DFT results

At the DFT-HSE06 level, Os on Si's site in 4H-SiC [P63mc] (4H polytype, charge -1, spin 1/2, on the hexagonal site of Si, about Cs symmetry, nucleus: Si with 4 C at 1.87 to 1.90 Å, 3.09 Å from the atom with the most spin) (remark: the isotropic part lacks core polarization) shows a ²⁹Si A-tensor principal component of least magnitude of -22.6 MHz, a ²⁹Si principal hyperfine coupling constant (intermediate in magnitude) of -23.1 MHz and a largest-magnitude principal value of the ²⁹Si hyperfine tensor of -27.1 MHz.

At the DFT-HSE06 level, Au on Si's site next to Ga on Si's site in diamond cubic Si [Fd-3m] (charge +1, spin 1/2, about Cs symmetry, nucleus: Si with 3 Si at 2.34 to 2.36 Å and 1 Au at 2.42 Å, with the most spin) (remark: the isotropic part lacks core polarization) shows a ²⁹Si A-tensor principal component of least magnitude of -36.3 MHz, a ²⁹Si principal hyperfine coupling constant (intermediate in magnitude) of -37.3 MHz and a largest-magnitude principal value of the ²⁹Si hyperfine tensor of -125 MHz.

According to DFT-HSE06, Tc on Si's site in alpha-quartz SiO2 [P3221] (charge -1, spin 2, about C2 symmetry, nucleus: Si with 4 O at 1.57 to 1.63 Å, 3.29 Å from the atom with the most spin, mean of 2 alike) (remark: the isotropic part lacks core polarization) has a ²⁹Si A-tensor principal component of least magnitude of -7.73 MHz, a ²⁹Si principal hyperfine coupling constant (intermediate in magnitude) of -8.37 MHz and a largest-magnitude principal value of the ²⁹Si hyperfine tensor of -10.3 MHz.